Computed values

| Compound | System | Theory | Remark | Result |
|---|---|---|---|---|
| H₃PO₄-assisted hydrolysis of the Si–O bond in the silicon oxynitride cluster model Si(NHSiH₃)₂(OH)-OSiH₃ in aqueous solution | 3 additional explicit H₂O, etchant at 1 mol L⁻¹, associative reaction path | ωB97M-V/SMD//B3LYP-D4 | this method missed its lab check; in ωB97M-V/SMD it lies below a neighboring minimum, so is no barrier from that side | relative Gibbs energy of TS2 (hydrogen transfer, 25 °C, separated reactants as zero) 33.3 kJ mol⁻¹; free energy of the H-transfer transition state TS3 relative to the isolated reactants at 25 °C 52.5 kJ mol⁻¹ |
| hydrolytic cleavage of the gallium–phosphorus bond of the GaP model compound Ga(OH)₂(H₂O)-PH₂ by H₃O⁺ in aqueous acid | microsolvated by 3 additional H2O, c(etchant) = 1 mol/L, bond hydrolysis | PBE0-D3(BJ)/SMD//B3LYP-D4 | this method missed its lab check; in ωB97M-V/SMD it lies below a neighboring minimum, so is no barrier from that side; includes the metal's uptake of water; the metal may hold too few waters | Gibbs free energy of TS2 (Ga–P bond cleavage) relative to the separated reactants at 25 °C 0.5 kJ mol⁻¹ |
| the aqueous cleavage of the Mo-O bond of MoO2(OH)-OMoO2OH (a cluster model of MoO3) by F⁻ | 3 further explicit waters, etchant at 1 mol/L, a path on which the metal first binds the new group | DLPNO-CCSD(T)/CBS//B3LYP-D4 plus ωB97M-V/SMD solvation | this method missed its lab check; the vibrations don't confirm a saddle; includes the metal's uptake of water; the metal may hold too few waters; forms with a further bridge, which can be much lower, were left out | Gibbs free energy of TS2 (Mo–O bond cleavage) relative to the separated reactants at 25 °C 10.7 kJ mol⁻¹ |
| aqueous GeH₂(OH)-SGeH₃ + OH⁻ reaction (Ge–S cleavage, GeS₂ cluster model) | 3 additional explicit H₂O, etchant at 1 mol L⁻¹, associative reaction path | LC-ωPBE-D3(BJ)/SMD//B3LYP-D4 | this method missed its lab check; no saddle was found, so a constrained structure stands in for it | Gibbs free energy of TS2 (Ge–S bond cleavage) relative to the separated reactants at 25 °C 50.6 kJ mol⁻¹ |
| the aqueous cleavage of the Si-N bond of Si(OH)3-NHSiH3 (a cluster model of silicon nitride) by water (helped by NH3) | 3 further explicit waters, etchant at 1 mol/L, associative path | ωB97M-V/C-PCM//B3LYP-D4 | this method missed its lab check; in ωB97M-V/SMD it lies below a neighboring minimum, so is no barrier from that side | relative Gibbs energy of TS2 (hydrogen transfer, 25 °C, separated reactants as zero) 56.3 kJ mol⁻¹; TS4 Gibbs energy ΔG referenced to the separate reactants at 25 °C (Si–N bond rupture) 35.4 kJ mol⁻¹ |
| aqueous oxidation of the Si-Si bond of SiHF-Si on an edge of a ten-atom cage cut from silicon and capped with H, as on a (100) face (a cluster model of silicon) by peracetic acid | 1 M etchant, +3 explicit H2O, multi-step oxidation | ωB97M-V/SMD//B3LYP-D4 | this method missed its lab check; a structure keeps a stray imaginary mode | free energy of the second transition state (formation of the Si-O bond, cleavage of the Si-Si and O-O bonds and 2 hydrogen transfers) with respect to the isolated reactants at 25 °C 66.3 kJ mol⁻¹ |
| the aqueous cleavage of the Si-O bond of Si(CH3)(OH)2-OSiH3 (a cluster model of a low-k organosilicate) by HF | 3 further explicit waters, etchant at 1 mol/L, associative path | ωB97M-V/C-PCM//B3LYP-D4 | this method missed its lab check; in ωB97M-V/SMD it lies below a neighboring minimum, so is no barrier from that side | relative Gibbs energy of TS2 (hydrogen transfer, 25 °C, separated reactants as zero) 61.1 kJ mol⁻¹; TS3 free energy vs. free reactants (Si-O bond rupture, 25 °C) 42.0 kJ mol⁻¹ |
| the aqueous cleavage of the Si-Si bond of Si(OH)-Si at a corner of a ten-atom cage cut from silicon and capped with H, as on a (111) face (a cluster model of silicon) by water | 3 further explicit waters, in pure water, associative path | ωB97M-V/SMD//B3LYP-D4 | this method missed its lab check; in ωB97M-V/SMD it lies below a neighboring minimum, so is no barrier from that side; the vibrations don't confirm a saddle | Gibbs free energy of TS2 (Si–Si bond cleavage) relative to the separated reactants at 25 °C 99.6 kJ mol⁻¹ |
| the aqueous cleavage of the Si-N bond of Si(CH3)(OH)2-NHSiH3 (a cluster model of SiCN) by HF with H3O⁺ | 3 further explicit waters, etchant at 1 mol/L, its parts already together, associative path | LC-ωPBE-D3(BJ)/SMD//B3LYP-D4 | this method missed its lab check; in ωB97M-V/SMD it lies below a neighboring minimum, so is no barrier from that side | relative Gibbs energy of TS2 (hydrogen transfer, 25 °C, separated reactants as zero) -4.8 kJ mol⁻¹; Gibbs free energy of TS3 (Si-N bond cleavage and H transfer) relative to the separated reactants at 25 °C -0.5 kJ mol⁻¹ |
| hydrolysis of the Si–N bond in the silicon nitride cluster model SiF₃-NH₂ by water in aqueous solution | associative mechanism, in pure water, 3 extra water molecules treated explicitly | ωB97M-V/C-PCM//B3LYP-D4 | this method missed its lab check; in ωB97M-V/SMD it lies below a neighboring minimum, so is no barrier from that side | relative Gibbs energy of TS2 (hydrogen transfer, 25 °C, separated reactants as zero) 23.0 kJ mol⁻¹; ΔG‡ of TS3 (step with 2 H transfers) with respect to the separated reactants at 25 °C 22.3 kJ mol⁻¹ |
| Ge–Si oxidation by H₂O₂(aq) in SiGe modeled as the Ge(GeH₃)(SiH₃)(OH)-SiH₃ cluster | 1 M etchant, +3 explicit H2O, multi-step oxidation | r2SCAN-D4/SMD//B3LYP-D4 | this method missed its lab check; no saddle was found, so a constrained structure stands in for it | Gibbs free energy of TS2 (Ge–Si bond cleavage) relative to the separated reactants at 25 °C 56.4 kJ mol⁻¹ |
| aqueous cleavage of the Si-O bond of Si(OH)3-OPO(OH)2 (a cluster model of phosphosilicate glass) by water (helped by H3PO4) | 3 additional explicit H₂O, etchant at 1 mol L⁻¹, associative reaction path | r2SCAN-D4/SMD//B3LYP-D4 | this method missed its lab check; in ωB97M-V/SMD it lies below a neighboring minimum, so is no barrier from that side | relative Gibbs energy of TS2 (hydrogen transfer, 25 °C, separated reactants as zero) 12.9 kJ mol⁻¹ |
| the aqueous cleavage of the Si-Si bond of SiHF-Si on an edge of a ten-atom cage cut from silicon and capped with H, as on a (100) face (a cluster model of silicon) by OH⁻ | 3 further explicit waters, etchant at 1 mol/L, associative path | r2SCAN-D4/SMD//B3LYP-D4 | this method missed its lab check; no saddle was found, so a constrained structure stands in for it | Gibbs free energy of TS2 (Si–Si bond cleavage) relative to the separated reactants at 25 °C -12.0 kJ mol⁻¹ |
| aqueous-phase scission of the silicon–oxygen bond in Si(OSiH₃)F₂-OSiH₃ (a molecular model for SiO₂) by H₂SO₄ | 3 extra explicit H2O, [preassociated etchant] = 1 M, associative mechanism | ωB97M-V/C-PCM//B3LYP-D4 | this method missed its lab check; in ωB97M-V/SMD it lies below a neighboring minimum, so is no barrier from that side | relative Gibbs energy of TS2 (hydrogen transfer, 25 °C, separated reactants as zero) 72.9 kJ mol⁻¹; Gibbs free energy of TS3 (Si-O bond cleavage and H transfer) relative to the separated reactants at 25 °C 67.0 kJ mol⁻¹ |
| SiH(SiH₃)₂-H + NH₃ (Si-H cleavage in water, Si cluster model) | direct reaction in 1 M etchant without forming an adduct, 3 extra explicit solvent waters | LC-ωPBE-D3(BJ)/SMD//B3LYP-D4 | this method missed its lab check; in ωB97M-V/SMD it lies below a neighboring minimum, so is no barrier from that side | relative Gibbs energy of TS2 (hydrogen transfer, 25 °C, separated reactants as zero) 150.3 kJ mol⁻¹ |
| Si–N bond scission by aqueous HF/HCl in the SiN_x model cluster SiF₃-NHSiH₃ | 3 extra explicit H2O, [preassociated etchant] = 1 M, associative mechanism | ωB97M-V/C-PCM//B3LYP-D4 | this method missed its lab check; in ωB97M-V/SMD it lies below a neighboring minimum, so is no barrier from that side | relative Gibbs energy of TS2 (hydrogen transfer, 25 °C, separated reactants as zero) 26.6 kJ mol⁻¹ |